Simulation summary

[r²SCAN] V5B2Si T2 phase, +2% equibiaxial strain in (001): lattice strain perpendicular to the (001) planes = -1.049 %
[GGA-PBEsol] cristobalite-type boron phosphate in I-4, +1.6% equibiaxial strain in (001): lattice strain perpendicular to the (001) planes = -0.845 %
[GGA-PBE] ScPO4 in I-4, +2.4% biaxial strain in the (001) plane: lattice strain perpendicular to the (001) planes = -3.929 %
[GGA-PBEsol] ordered BaZr0.5Ti0.5O3 in P4/mmm, -1.5% equibiaxial strain in (001): lattice strain perpendicular to the (001) planes = 0.918 %
[PBE+D3(BJ)] tetragonal tin monoxide, +1% equibiaxial strain in (001): lattice strain perpendicular to the (001) planes = -0.676 %
[GGA-PBEsol] Ag3CuNi2Sn2 in P-4m2, +0.8% biaxial strain in the (001) plane: lattice strain perpendicular to the (001) planes = -1.362 %
[GGA-PBEsol] WMoO6 in P4/n, +2.4% biaxial strain in the (001) plane: lattice strain perpendicular to the (001) planes = -0.605 %
[GGA-PBEsol] Y2Sc2InN5 in I4mm, -2% biaxial strain in the (001) plane: lattice strain perpendicular to the (001) planes = 2.092 %
[GGA-PBE] ordered Rb0.5Na0.5HO in Pm, +2% equibiaxial strain in (001): lattice strain perpendicular to the (001) planes = -0.953 %
[LDA] gamma-Nb4N3 in I4/mmm, -0.8% biaxial strain in the (001) plane: lattice strain perpendicular to the (001) planes = 0.347 %
[GGA-PBE] CuAu-ordered GaP0.5As0.5 in P-4m2, -0.5% equibiaxial strain in (001): lattice strain perpendicular to the (001) planes = 0.419 %
[GGA-PBEsol] ordered Ga0.5Al0.5N in P4/mmm, -1.6% equibiaxial strain in (001): lattice strain perpendicular to the (001) planes = 1.470 %
[GGA-PBE] GeHf5N8 in I-4, -2.25% equibiaxial strain in (001): lattice strain perpendicular to the (001) planes = 4.512 %
[GGA-PBE] FePt3 in P4/mmm, +1.2% equibiaxial strain in (001): lattice strain perpendicular to the (001) planes = -1.457 %
[GGA-PBEsol] rutile-type ruthenium dioxide, +2% equibiaxial strain in (001): lattice strain perpendicular to the (001) planes = -1.557 %
[GGA-PBE] NbHfO4 in P-4m2, +1% equibiaxial strain in (001): lattice strain perpendicular to the (001) planes = -0.464 %
[GGA-PBEsol] Ni3CoFe2Mn2 in P4mm, +3% equibiaxial strain in (001): lattice strain perpendicular to the (001) planes = -2.703 %
[GGA-PBE] AlCuSiSe4 in I-4, -3% equibiaxial strain in (001): lattice strain perpendicular to the (001) planes = 2.691 %
[GGA-PBEsol] Ni5Pt2Fe in P4/mmm, -1.5% equibiaxial strain in (001): lattice strain perpendicular to the (001) planes = 1.742 %
[GGA-PBEsol] rutile (titanium dioxide), -0.75% equibiaxial strain in (001): lattice strain perpendicular to the (001) planes = 0.514 %
[GGA-PBEsol] HfTi2CN2 in I4mm, +1.2% equibiaxial strain in (001): lattice strain perpendicular to the (001) planes = -0.515 %
[LDA] LaNiSi in I41md, -1% biaxial strain in the (001) plane: lattice strain perpendicular to the (001) planes = 0.998 %
[r²SCAN] IrRe3 in I4/mmm, +2% equibiaxial strain in (001): lattice strain perpendicular to the (001) planes = -1.803 %
[GGA-PBE] ordered Hf0.5Zr0.5GeO4 in I-4, +0.8% equibiaxial strain in (001): lattice strain perpendicular to the (001) planes = -0.693 %